Computed values

* P3121 Se(10-10) on I-42d CuInS2(101): r²SCAN+rVV10 work of separation per unit area 0.356 J m⁻², minimum interfacial distance 2.35 Å, interfacial dipole -0.697 eV